* LiZnPdF₆ (space group P4₂nm): r2SCAN electron density-of-states effective mass 1.9 m0, effective density of states in the conduction band at 300 K 6.5e+19 per cm³, gap to the next-higher conduction band in the same spin channel 0.00 eV, energy of the opposite-spin conduction band minimum above the CBM 0.57 eV, effective hole mass 46 m0, DOS effective mass m*_DOS (holes) 26 m0
* K₂Cd₃Ge₂S₈ (space group C2): r2SCAN+rVV10 shifted to the HSE06 gap b-axis refractive index at 589 nm 2.23, refractive index at 589 nm at 28° to the c axis 2.37, principal refractive index at 589 nm (31° from a) 2.41
* La₆Se₅S (space group C2/m): r2SCAN+rVV10 average net Bader charge per La atom 1.54 e, average net Bader charge per Se atom -1.52 e, average net Bader charge per S atom -1.65 e
* MgGaMoO₄ (space group Imma): r2SCAN+U largest sphere-integrated spin magnetisation 1.68 μB, E(best non-AM order) − E(best AM order) -4.0 meV per magnetic atom